First-principles data

| Crystal | Method | Remark | Reaction energy for separately adsorbed reactants and products [eV] |
|---|---|---|---|
| reaction MoCp2* → Mo(cyclo[CCHCHCHCH])(Cp)* + H* on Mo(110) | r²SCAN+rVV10//rev-vdW-DF2 | this method puts whole depositions too far uphill | -0.66 |